A Ga atom (bonded to 4 O; 3.24 Å from the defect) at an O vacancy holding two H (charge +2; as one H on metal and a hydroxyl; the missing O was bonded to 2 In and 2 Ga; nearest metals Ga at 1.8 Å, In at 2.0 Å, Ga at 2.4 Å, In at 2.6 Å and In at 3.7 Å) in amorphous InGaZnO4 (cooled at 270 K/ps) was studied in HSE06 on r2SCAN geometries (remark: such values missed their lab check; a learned potential made the glass), where its nuclear quadrupole coupling constant C_Q of ⁷¹Ga equals -11.8 MHz.